β-Si3N4(0001) with 6.0 NH2 and 6.0 NH per nm², band of the bend of NH bonded to two Si (the highest in wavenumber of 3 such; one mode per cell) at the reacting site after the step N-H* + Si(nPr)Cl3 → N-Si(nPr)Cl2* + HCl, 1.5 nm² cell by PBEsol (remark: such values missed their lab check in r2SCAN+rVV10; the product may have lower forms) -> harmonic wavenumber 1257 cm-1
clean Ta(110), reaction SiH3* → SiH2* + H* (further dissociation; following SiH4 → SiH3* + H*; the grafted Si is bonded to three Ta of the surface), 1.23 nm² cell by r2SCAN+rVV10 -> Si-H distance at the transition state (a bond that the reaction breaks) 1.69 Å, lower bound on the transition state's imaginary frequency 358 cm-1
rhombohedral YOF (space group R-3m), Sr on Y's site by r2SCAN with HSE06 band edges + a polaron self-interaction correction (remark: a charge may not be stable; such peaks were too low in GaN; this method missed its lab check on levels) -> emission peak if radiative (electron capture at charge 0) 3.87 eV
NH₂/H-terminated AlN(10-10) (one NH₂ on each top-layer Al, one H on each top-layer N), B atom (bonded to 3 Cl, and to N of the surface) of intact adsorbed BCl3, coverage 1.08 per nm² by HSE06 ΔSCF on r2SCAN+rVV10 geometries (remark: not checked against measurements) -> core-level B 1s binding-energy shift (relative to B bonded to 3 Cl in gaseous BCl3) -3.33 eV
iridium(2 1 0) surface (space group Fm-3m, No. 225), unreconstructed, vicinal to (110) by LDA on rescaled PBEsol geometries (remark: not checked against measurements) -> work function 5.33 eV [measured: Ir (fcc, Fm-3m): work function 5 eV (single crystal, (210) face, field emission)]
dipalladium silicide (space group P-62m, No. 189), scandium diffusion via vacancies, on Pd's site, paired with a vacancy of Pd by PBEsol on r2SCAN geometries (remark: the same calculation in r2SCAN missed its lab check) -> activation energy of diffusion at a fixed vacancy concentration 1.26 eV
zinc-blende gallium(III) phosphide, silver replacing gallium (Ag_Ga), net spin 3 μB at charge +1 and 2 μB at charge 0 by DD-r2SCAN (remark: the spin is unsure) -> transition level above valence band (+1/0) 0.07 eV, transition level below conduction band (+1/0) 2.28 eV
oxygen vacancy in amorphous In–Al–Zn–O (In:Al:Zn = 3:1:2), Fermi level at the conduction band minimum, against ½O2 by r2SCAN (remark: a learned potential made the glass; not checked against measurements) -> standard deviation over sites of the formation energy (charge +2) 0.67 eV
pristine (110) surface of rutile SnO₂, ordered monolayer of the phosphonic acid C12H24F3O3P (R-PO(OH)2 → RPO3H* + H*, R = 12,12,12-trifluorododecyl, H* on a surface anion), 4.66 molecules per nm², 2 per cell by rev-vdW-DF2 (remark: sensitive to the slab's thickness; not every molecule is bonded to the surface) -> number of gauche bonds in the tails 0 per cell, mean number of bonds to the surface 1 per molecule, mean bond length from the molecule's O to the surface's Sn 2.12 Å
α-aluminium oxide, germanium–lanthanum complex (Ge_Al–La_Al), charge 0, spin 1/2, about C1 symmetry, nucleus: O with 3 Al at 1.87 to 2.00 Å and 1 Ge at 2.15 Å, 2.15 Å from the atom with the most spin by HSE06 (remark: this charge is never the stable one) -> net p spin on the atom (in its PAW sphere) 0.041 electrons
bond cleavage in isolated Mn(CF₃)(CO)₄⁻ giving Mn(CO)₄⁻ + CF₃ by ωB97M-V//ωB97X-D3(BJ) (remark: not checked against measurements; far from the other functionals; the double hybrid and the other functionals disagree) -> dissociation energy at 0 K 3.34 eV
GaF3(01-12) at its fivefold site, ligand transfer F* + SiCl3(CH3) → Cl* + SiFCl2(CH3), which hands Cl to a top Ga atom (originally bonded to 5 F), 2.01 nm² cell by r2SCAN+rVV10 (remark: not checked against measurements; the ligand ends on another atom) -> reaction energy (from the most strongly bound state found to the separated products) 0.89 eV